Simulation summary

Formula; Symmetry; Functional; Result
Na4Ba3As4; Immm; r2SCAN + spin-orbit coupling; "valence-band spin splitting 0.00 meV; valence-band spin-splitting coefficient α 0.00 eV Å; energy separation of the spin-split conduction bands 0.00 meV; conduction-band spin-splitting coefficient α 0.00 eV Å"
Mg2V2O7; C2/m; r2SCAN + spin-orbit coupling; "valence-band spin splitting 0.00 meV; valence-band spin-splitting coefficient α 0.00 eV Å; energy separation of the spin-split conduction bands 0.00 meV; conduction-band spin-splitting coefficient α 0.00 eV Å"
Cu2S; P4_32_12; r2SCAN + spin-orbit coupling; "valence-band spin splitting 10 meV; energy separation of the spin-split conduction bands 0.00 meV; conduction-band spin-splitting coefficient α 0.05 eV Å"
TlSeS2; P1; r2SCAN + spin-orbit coupling; "valence-band spin splitting 11 meV; valence-band spin-splitting coefficient α 0.14 eV Å; energy separation of the spin-split conduction bands 26 meV; conduction-band spin-splitting coefficient α 0.33 eV Å"
LaCuS2; Pnma; r2SCAN + spin-orbit coupling; "valence-band spin splitting 0.00 meV; valence-band spin-splitting coefficient α 0.00 eV Å; energy separation of the spin-split conduction bands 0.00 meV; conduction-band spin-splitting coefficient α 0.00 eV Å"
Rb2CdCl3F; Immm; r2SCAN + spin-orbit coupling; "valence-band spin splitting 0.00 meV; valence-band spin-splitting coefficient α 0.00 eV Å; energy separation of the spin-split conduction bands 0.00 meV; conduction-band spin-splitting coefficient α 0.00 eV Å"
BaB2S4; R-3; r2SCAN + spin-orbit coupling; "valence-band spin splitting 0.00 meV; valence-band spin-splitting coefficient α 0.00 eV Å; energy separation of the spin-split conduction bands 0.00 meV; conduction-band spin-splitting coefficient α 0.00 eV Å"
Li6HgI8; Fm-3m; r2SCAN + spin-orbit coupling; "valence-band spin splitting 0.00 meV; valence-band spin-splitting coefficient α 0.00 eV Å; energy separation of the spin-split conduction bands 0.00 meV; conduction-band spin-splitting coefficient α 0.00 eV Å"
C10H2Cl4F3NO2; P-1; r2SCAN + spin-orbit coupling; "valence-band spin splitting 0.00 meV; valence-band spin-splitting coefficient α 0.00 eV Å; energy separation of the spin-split conduction bands 0.00 meV; conduction-band spin-splitting coefficient α 0.00 eV Å"
CsRb2TlBr4; P2/m; r2SCAN + spin-orbit coupling; "valence-band spin splitting 0.00 meV; valence-band spin-splitting coefficient α 0.00 eV Å; energy separation of the spin-split conduction bands 0.00 meV; conduction-band spin-splitting coefficient α 0.00 eV Å"
Rb2LuScS4; P-3m1; r2SCAN + spin-orbit coupling; "valence-band spin splitting 0.00 meV; valence-band spin-splitting coefficient α 0.00 eV Å; energy separation of the spin-split conduction bands 0.00 meV; conduction-band spin-splitting coefficient α 0.00 eV Å"
C2H5O6P; P2_1/c; r2SCAN + spin-orbit coupling; "valence-band spin splitting 0.00 meV; valence-band spin-splitting coefficient α 0.00 eV Å; energy separation of the spin-split conduction bands 0.00 meV; conduction-band spin-splitting coefficient α 0.00 eV Å"
Tl2(C2H2O4)(C2O4); P2_1/c; r2SCAN + spin-orbit coupling; "valence-band spin splitting 0.00 meV; valence-band spin-splitting coefficient α 0.00 eV Å; energy separation of the spin-split conduction bands 0.00 meV; conduction-band spin-splitting coefficient α 0.00 eV Å"
C15H21BrO2; P2_1; r2SCAN + spin-orbit coupling; "valence-band spin splitting 0.00 meV; energy separation of the spin-split conduction bands 0.00 meV"
RbGaAs2O7; P-1; r2SCAN + spin-orbit coupling; "valence-band spin splitting 0.00 meV; valence-band spin-splitting coefficient α 0.00 eV Å; energy separation of the spin-split conduction bands 0.00 meV; conduction-band spin-splitting coefficient α 0.00 eV Å"
C14H12O3; P-1; r2SCAN + spin-orbit coupling; "valence-band spin splitting 0.00 meV; valence-band spin-splitting coefficient α 0.00 eV Å; energy separation of the spin-split conduction bands 0.00 meV; conduction-band spin-splitting coefficient α 0.00 eV Å"